Calculated properties

r²SCAN run on TmVO4 [I41/amd] finished: shear modulus = 58.8 GPa, Young's modulus = 156 GPa, lateral contraction ratio ν = 0.33, density ρ = 6.15 g/cm^3, hydrostatic bulk modulus = 151 GPa, universal elastic anisotropy index = 2.0
r²SCAN run on titanium thallium nitride (Ti3TlN) [Pm-3m] finished: shear modulus = 72.4 GPa, Young's modulus = 188 GPa, lateral contraction ratio ν = 0.30, density ρ = 8.07 g/cm^3, hydrostatic bulk modulus = 153 GPa, universal elastic anisotropy index = 0.00